Simulation summary

| Formula | Symmetry | Case | Functional | Density of states within about 0.4 eV of the Fermi level [states/eV per atom] |
|---|---|---|---|---|
| WTiMo2Te8 | P-6m2 | - | OFR2 | 0.269 |
| Zr2SbP | P63/mmc | Hf incorporated on the Zr sublattice (HfZr), 1 out of 16 | PBEsol | 0.299 |
| Sr2NbO4 | I4/mmm | neutral interstitial Ar atom (Ar_i), supercell size: 35 atoms | OFR2 | 0.356 |
| La2PdSi3 | Fmmm | Ba incorporated on the La sublattice (BaLa) (next to 4 Pd and 8 Si), 1 out of 8 | PBEsol | 0.452 |
| Y8Sb3Te4 | C2/m | Bi incorporated on the Sb sublattice (BiSb) (site 1 of 2), 1 out of 6 | SOGGA | 0.490 |
| GaAlNAs | P2221 | Sb substituting for As, 1 in 8 | LDA | 0.166 |
| Ca3Zn2Ga9 | C2/m | Ba incorporated on the Ca sublattice (BaCa) (12-fold site), 1 out of 6 | r2SCAN | 0.326 |
| TiNb2WC2 | Pm | neutral C vacancy (next to 2 Nb, 1 Ti and 3 W), 24-atom cell | BEEF-vdW | 0.670 |